DFT results

Compound, Symmetry, Theory, Computed band-gap energy [eV]
rhombohedral Bi2GaIn, "R3m, #160", HSE06, 0.0
Rb2HCl, P4/mmm, evGW0@r2SCAN, 6.2
Li2InAlS4, I-4, DD-PBE0, 4.6
tetragonal C2Ge3La2SiW4, "I4mm, #107", HSE06, 0.0